r2SCAN on r2SCAN+rVV10 geometries run on CH3-terminated Si(111) (one CH3 per surface Si atom), reacted RuO4 (split into HORu (with H from the slab, on C) and 3 × O (on Si)), coverage 0.87 per nm² (remark: other products may be lower) finished: adsorbate-induced VL shift vs. the surface before adsorption = 0.85 eV
r2SCAN on r2SCAN+rVV10 geometries run on hydroxyl-covered (0001) face of alpha-Al2O3 bearing 15.3 bridged OH groups per square nanometre, adsorbed product of the step O-H* + O-TaCl4* → (O)2TaCl3* + HCl (earlier: TaCl5 binds at O-H and loses Cl as HCl), coverage 0.73 per nm² (remark: the product may have lower forms) finished: adsorbate-induced VL shift vs. the surface before adsorption = 1.43 eV
r2SCAN on r2SCAN+rVV10 geometries run on hydroxylated m-HfO2(-111) with terminal and bridging OH coverages of 2.3 and 2.3 nm⁻², reacted COS (turned into CHO2S (with OH from the slab, on Hf)), coverage 0.76 per nm² (remark: other products may be lower) finished: adsorbate-induced VL shift vs. the surface before adsorption = -0.22 eV
r2SCAN on r2SCAN+rVV10 geometries run on bare β-Si3N4(10-10), reacted BCl3 (split into BCl2 (on N) and Cl (on Si)), coverage 0.76 per nm² (remark: other products may be lower) finished: adsorbate-induced VL shift vs. the surface before adsorption = 0.10 eV
r2SCAN on r2SCAN+rVV10 geometries run on hydroxylated wurtzite ZnO(10-10), with 3.0 terminal OH, 3.0 bridging OH and 3.0 H2O per nm², reacted hexafluoroacetylacetone (enol) (split into C5HF6O2 (on Zn) and H (on O)), coverage 0.75 per nm² (remark: other products may be lower) finished: adsorbate-induced VL shift vs. the surface before adsorption = 0.10 eV
r2SCAN on r2SCAN+rVV10 geometries run on clean Si0.5Ge0.5(100)-p(2×2) with buckled dimers, reacted SiCl4 (split into Cl3Si (on Ge) and Cl (on Si)), coverage 0.82 per nm² (remark: one random arrangement of the alloy; other products may be lower) finished: adsorbate-induced VL shift vs. the surface before adsorption = 0.25 eV
r2SCAN on r2SCAN+rVV10 geometries run on (101) surface of α-cristobalite SiO2 with a single-silanol density of 4.9 nm⁻², adsorbed product of the step W(CO)6 → W(CO)5* + CO, coverage 0.61 per nm² (remark: the product may have lower forms) finished: adsorbate-induced VL shift vs. the surface before adsorption = 0.31 eV
r2SCAN on r2SCAN+rVV10 geometries run on clean anatase TiO2(101) surface, intact adsorbed acetic acid, coverage 0.86 per nm² finished: adsorbate-induced VL shift vs. the surface before adsorption = -0.64 eV
r2SCAN on r2SCAN+rVV10 geometries run on F-covered AlN(0001) (3 F per 4 topmost Al), intact adsorbed MeOH, coverage 1.00 per nm² (remark: the slab has an unscreened polarization field; a bond of the surface opens) finished: adsorbate-induced VL shift vs. the surface before adsorption = -0.18 eV